DFT results

In experiments on TiN (Fm-3m), the work function is 3.74 eV (approximate value). We ran PBEsol on the (11-20) surface of TiN (P-6m2) (8.6 Å film) and found that its work function Φ is 3.57 eV.
We ran PBE on MoCrSiGe(001) surface (P2$_{1}$) (film 9.7 angstroms in thickness) and found that its work function Φ is 4.21 eV.
We ran r2SCAN on a two-dimensional (2D) nanosheet of ZrSeTe (P3m1) (number of layers: 2) (remark: doubtful) and found that its work function Φ is 4.97 eV.
When Ba$_{2}$N(10$\bar{1}$1) surface (R$\bar{3}$m) (film 10.1 angstroms in thickness) is calculated with PBEsol, the work function Φ is 2.09 eV.
We ran LDA on the (0001) surface of WMo2 (P-3m1) (8.2 Å film) and found that its work function Φ is 4.38 eV.
When $\mathrm{Sb_{Te}}$ in a sheet of MoTe$_{2}$ (Sb doping level: 7.14%) is calculated with PBE (remark: doubtful), the work function Φ is 4.84 eV.
When the (10-10) surface of LiC6 (P6/mmm) (14.9 Å film) is calculated with PBE+D3, the work function Φ is 5.53 eV.
We ran PBEsol on SrMgCuSb$_{2}$(11$\bar{2}$0) surface (P3m1) (film 8.9 angstroms in thickness) and found that its work function Φ is 3.50 eV.
When CrCo$_{2}$Al(110) surface (Fm$\bar{3}$m) (film 8.0 angstroms in thickness) is calculated with optB86b-vdW (remark: doubtful), the work function Φ is 5.02 eV.
When beta-NiS(11$\bar{2}$0) surface (film 14.1 angstroms in thickness) is calculated with PBEsol, the work function Φ is 5.27 eV.
When Fe$_{3}$CoPdNi(010) surface (Amm2) (film 5.6 angstroms in thickness) is calculated with r2SCAN+rVV10, the work function Φ is 4.64 eV.
We ran PBE+D3 on P substituting for Te (site 5 of 6) in a sheet of BiSb3Te6 (1 in 12) (remark: doubtful) and found that its work function Φ is 4.80 eV.